First-principles data

Q: What does r²SCAN give for YCo3P2 (space group P6/mmm, hexagonal)?
A: The formation energy from the elements is -0.73 eV atom⁻¹.

Q: What does PBE give for Cr2AlB2 MAB phase?
A: The formation energy from the elements is -0.47 eV atom⁻¹.

Q: What does HSE06 give for Tl2TiWO6 (space group R3m)?
A: The formation energy from the elements is -1.90 eV atom⁻¹.

Q: What does r2SCAN+rVV10 give for Li2Tl2SnTe4 (space group Fmm2)?
A: The formation energy from the elements is -0.58 eV atom⁻¹.